First-principles data

With r2SCAN+rVV10, we obtain for Bi1 C1 Y3 (space group Cmmm) a volume of 24.0 Å3/atom.
Calculations on La1 Pd2 Si2 (space group C2/c) with r²SCAN yield a volume of 19.3 Å3/atom.
With r²SCAN, we obtain for BaY4Si5O17 (space group P21/m) a volume of 13.4 Å3/atom.
With r²SCAN, we obtain for Cu4 Si2 Zr1 (space group R3̄m) a volume of 13.7 Å3/atom.